Calculated properties

1. InAl2BP4 (space group P3m1): TPSS average volume per atom 19.7 Å^3/atom
2. SnSi5Ge6 (space group C2), -2% biaxial strain in the (010) plane: GFN1-xTB (tight binding) average volume per atom 23.3 Å^3/atom
3. AsNbO4 (space group Pna21): MACE-MPA-0 (machine-learned potential) average volume per atom 14.3 Å^3/atom
4. Na2Li2SSe (space group R3m): r2SCAN meta-GGA (remark: doubtful) direction-averaged hole mass m_h (harmonic mean) 0.864 m0